C_O with an additional H near the a-SiO2/a-InGaZnO4 interface, model 2, 1.7 Å into the amorphous SiO2 from interface 1
functional: HSE
remark: one site in one model; the passivant doesn't stay bonded at the defect; a nearby site is lower; a lower state of another sort isn't counted; includes a wider rearrangement of the stack; an unsure charge correction; this method missed its lab check
(+5/+4) charge transition level above the a-InGaZnO4 VBM: 1.46 eV

an O vacancy with 2 Al in place of 2 Hf beside it near the interface of amorphous HfO2 on amorphous InGaZnO4, 5.7 Å into the amorphous HfO2 from interface 1
functional: r²SCAN
remark: one site in one model; one charge is only metastable; the glass itself may hold the carrier; the defect moves or rebonds away from this site; the same calculation in HSE06 missed its lab check
(+1/0) charge transition level above the a-InGaZnO4 VBM: 0.01 eV

V_O with 2 N substituting for 2 adjacent O, near the amorphous Al2O3/amorphous InGaZnO4 interface, 6.4 Å into the amorphous InGaZnO4 from interface 1
functional: TASK
remark: one site in one model; the glass itself may hold the carrier; includes a wider rearrangement of the stack; an unsure charge correction; the same calculation in HSE06 missed its lab check
(+5/+4) charge transition level above the a-InGaZnO4 VBM: 0.44 eV
(+4/+3) charge transition level above the a-InGaZnO4 VBM: 0.93 eV
(+3/0) charge transition level above the a-InGaZnO4 VBM: 0.67 eV